Calculated properties

Al$_3$Hf (I4/mmm), disorder due to antisite defects, D0₂₂ structure, long-range order parameter S = 0.00, with 1 for perfect order and 0 for a random alloy | r2SCAN on PBEsol geometries (remark: a cell changed shape, which a film might not allow) | rough proportion of the projected density of states (PDOS) at the Fermi energy due to hafnium: 74 % | rough proportion of the projected density of states (PDOS) at the Fermi energy due to aluminum: 26 %
Al$_3$Ta (I4/mmm), random substitution of tantalum by aluminum, DO22 structure, 6.2 defects/100 lattice sites = 25% of Ta positions | r2SCAN on PBEsol geometries | rough proportion of the projected density of states (PDOS) at the Fermi energy due to tantalum: 72 % | rough proportion of the projected density of states (PDOS) at the Fermi energy due to aluminum: 28 %
Cu (Fm-3m), randomly distributed N interstitials, c = 12.0/100 per lattice site | r2SCAN on PBEsol geometries | rough proportion of the projected density of states (PDOS) at the Fermi energy due to copper: 87 % | rough proportion of the projected density of states (PDOS) at the Fermi energy due to nitrogen: 13 %
ZrN (Fm-3m), randomly placed C atoms on N sites, 12.0 per 100 lattice sites, or 24% of the N sites | r2SCAN on PBEsol geometries | rough proportion of the projected density of states (PDOS) at the Fermi energy due to zirconium: 82 % | rough proportion of the projected density of states (PDOS) at the Fermi energy due to nitrogen: 14 % | rough proportion of the projected density of states (PDOS) at the Fermi energy due to carbon: 4 %
IrSi (Pnma), disorder due to antisite defects, long-range atomic order 0.76, ordered limit 1, random limit 0 | r2SCAN on PBEsol geometries (remark: the lattice partly rebuilt itself on relaxing; a cell changed shape, which a film might not allow) | rough proportion of the projected density of states (PDOS) at the Fermi energy due to silicon: 11 % | rough proportion of the projected density of states (PDOS) at the Fermi energy due to iridium: 89 %
CoSi$_2$ (Fm-3m), random substitution of silicon by phosphorus, 12.1 defects per 100 lattice sites, i.e. 18% of the Si sublattice | r2SCAN on PBEsol geometries | rough proportion of the projected density of states (PDOS) at the Fermi energy due to cobalt: 74 % | rough proportion of the projected density of states (PDOS) at the Fermi energy due to silicon: 20 % | rough proportion of the projected density of states (PDOS) at the Fermi energy due to phosphorus: 6 %
Ru$_{80}$B$_{20}$ in amorphous form, melted and then quenched | r2SCAN on PBEsol geometries (remark: a learned potential made the glass) | approx. PDOS_Ru(E$_F$)/ΣPDOS(E$_F$): 99 % | approx. PDOS_B(E$_F$)/ΣPDOS(E$_F$): 1 %
CoSi (P2$_1$3), random substitution of silicon by germanium, 6.2 defects per 100 lattice sites, i.e. 12% of the Si sublattice | r2SCAN on PBEsol geometries | rough proportion of the projected density of states (PDOS) at the Fermi energy due to cobalt: 97 % | rough proportion of the projected density of states (PDOS) at the Fermi energy due to silicon: 2 % | rough proportion of the projected density of states (PDOS) at the Fermi energy due to germanium: 1 %
Ru (P63/mmc), randomly placed interstitial H atoms, 3.1 per 100 lattice sites | r2SCAN on PBEsol geometries | rough proportion of the projected density of states (PDOS) at the Fermi energy due to ruthenium: 100 % | rough proportion of the projected density of states (PDOS) at the Fermi energy due to hydrogen: 0.0 %
IrAl (Pm-3m), antisite disorder, long-range order parameter 0.51, where 1 is ordered and 0 random | r2SCAN on PBEsol geometries (remark: the lattice partly rebuilt itself on relaxing; a cell changed shape, which a film might not allow; not fully relaxed) | rough proportion of the projected density of states (PDOS) at the Fermi energy due to iridium: 96 % | rough proportion of the projected density of states (PDOS) at the Fermi energy due to aluminum: 4 %
AuAl (P2$_1$/m), Au lattice sites left vacant at random, 6.0 defects per 100 lattice sites, i.e. 12% of the Au sublattice | r2SCAN on PBEsol geometries (remark: the perfect host distorts too; a cell changed shape, which a film might not allow) | rough proportion of the projected density of states (PDOS) at the Fermi energy due to aluminum: 28 % | rough proportion of the projected density of states (PDOS) at the Fermi energy due to gold: 72 %
CoAl (Pm-3m), Co lattice sites left vacant at random, 2.8 defects per 100 lattice sites, i.e. 6% of the Co sublattice | r2SCAN on PBEsol geometries | rough proportion of the projected density of states (PDOS) at the Fermi energy due to cobalt: 98 % | rough proportion of the projected density of states (PDOS) at the Fermi energy due to aluminum: 2 %
Ni$_2$Al$_3$ (P-3m1), random substitution of nickel by aluminum, 12.0 defects per 100 lattice sites, i.e. 30% of the Ni sublattice | r2SCAN on PBEsol geometries (remark: many defects may have changed form on relaxing) | rough proportion of the projected density of states (PDOS) at the Fermi energy due to aluminum: 31 % | rough proportion of the projected density of states (PDOS) at the Fermi energy due to nickel: 69 %
TiSi (Pnma), randomly placed Si vacancies, 3.1 per 100 lattice sites, or 6% of the Si sites | r2SCAN on PBEsol geometries | rough proportion of the projected density of states (PDOS) at the Fermi energy due to titanium: 97 % | rough proportion of the projected density of states (PDOS) at the Fermi energy due to silicon: 3 %
Al (Fm-3m), random substitution of aluminum by silicon, c = 2.9/100 per lattice site | r2SCAN on PBEsol geometries | rough proportion of the projected density of states (PDOS) at the Fermi energy due to aluminum: 95 % | rough proportion of the projected density of states (PDOS) at the Fermi energy due to silicon: 5 %
VSi2 (P6222), antisite disorder, long-range order parameter 0.76, where 1 is ordered and 0 random | r2SCAN on PBEsol geometries | rough proportion of the projected density of states (PDOS) at the Fermi energy due to vanadium: 89 % | rough proportion of the projected density of states (PDOS) at the Fermi energy due to silicon: 11 %
amorphous Ta36Si24N40, melt-quenched | r2SCAN on PBEsol geometries (remark: a learned potential made the glass) | approx. PDOS_Ta(E$_F$)/ΣPDOS(E$_F$): 81 % | approx. PDOS_Si(E$_F$)/ΣPDOS(E$_F$): 8 % | approx. PDOS_N(E$_F$)/ΣPDOS(E$_F$): 11 %
amorphous HfAl, melt-quenched | r2SCAN on PBEsol geometries (remark: a learned potential made the glass) | approx. PDOS_Hf(E$_F$)/ΣPDOS(E$_F$): 92 % | approx. PDOS_Al(E$_F$)/ΣPDOS(E$_F$): 8 %
amorphous Cu80Si20, melt-quenched | r2SCAN on PBEsol geometries (remark: a learned potential made the glass) | approx. PDOS_Cu(E$_F$)/ΣPDOS(E$_F$): 87 % | approx. PDOS_Si(E$_F$)/ΣPDOS(E$_F$): 13 %
NiSi$_2$ (Fm-3m), randomly distributed O interstitials, c = 5.8/100 per lattice site | r2SCAN on PBEsol geometries (remark: not fully relaxed) | rough proportion of the projected density of states (PDOS) at the Fermi energy due to nickel: 66 % | rough proportion of the projected density of states (PDOS) at the Fermi energy due to silicon: 32 % | rough proportion of the projected density of states (PDOS) at the Fermi energy due to oxygen: 2 %
Mo$_3$Si (Pm-3n), random substitution of silicon by molybdenum, 6.2 defects per 100 lattice sites, i.e. 25% of the Si sublattice | r2SCAN on PBEsol geometries | rough proportion of the projected density of states (PDOS) at the Fermi energy due to silicon: 1 % | rough proportion of the projected density of states (PDOS) at the Fermi energy due to molybdenum: 99 %
RhAl (Pm-3m), random substitution of rhodium by aluminum, 2.8 defects per 100 lattice sites, i.e. 6% of the Rh sublattice | r2SCAN on PBEsol geometries | rough proportion of the projected density of states (PDOS) at the Fermi energy due to rhodium: 95 % | rough proportion of the projected density of states (PDOS) at the Fermi energy due to aluminum: 5 %
Rh2Si (Pnma), antisite disorder, long-range order parameter 0.74, where 1 is ordered and 0 random | r2SCAN on PBEsol geometries (remark: the perfect host distorts too) | rough proportion of the projected density of states (PDOS) at the Fermi energy due to silicon: 2 % | rough proportion of the projected density of states (PDOS) at the Fermi energy due to rhodium: 98 %
NiSi (Pnma), random substitution of silicon by boron, 3.1 defects per 100 lattice sites, i.e. 6% of the Si sublattice | r2SCAN on PBEsol geometries | rough proportion of the projected density of states (PDOS) at the Fermi energy due to nickel: 80 % | rough proportion of the projected density of states (PDOS) at the Fermi energy due to silicon: 18 % | rough proportion of the projected density of states (PDOS) at the Fermi energy due to boron: 1 %